Computed values

- SnIn$_2$ZnSb$_4$ (space group Fmm2, no. 42): SOGGA reflectance at 589 nm 41.56 %, refractive index n (λ = 589 nm) 3.835, extinction coefficient at 589 nm 1.695, refractive index n (λ = 193 nm) 0.746, extinction coefficient at 193 nm 2.030
- dry ice (carbon dioxide), at 8 GPa: HSE06+D3 computed lowest direct band-gap energy E$_{dir}$ 9.206 eV
- AlNiCoTi (space group P4$_2$22, no. 93): GGA-PBEsol B$_0$ 184 GPa
- MoTiSi$_6$C$_8$ (space group R3m, no. 160), at 15 GPa: r²SCAN cell length a 3.045 Å, lattice parameter c 61.75 Å, mass per unit volume 4.102 g/cm3, nearest-neighbor distance averaged over all atoms 1.868 Å, min. Ti–1NN distance 1.944 Å, longest Ti bond length in the first coordination shell 2.055 Å
- Ga2AlB2As5 (space group Cm): DFT-LDA computed E$_g$ 0.57 eV
- PdYSi (space group P6$_3$/mmc, no. 194): HSE computed E$_g$ 0.00 eV
- C$_{14}$H$_8$N$_2$ (space group P2$_1$, no. 4), at 1.5 GPa: DD-r2SCANH (remark: doubtful: this method may have relaxed the cell to another structure than the given one) computed lowest direct band-gap energy E$_{dir}$ 4.335 eV
- ordered Cs$_2$Mg$_{0.5}$Cd$_{0.5}$Pb (space group C2/m, no. 12): GGA-PBEsol Debye temperature from elastic constants 92.58 K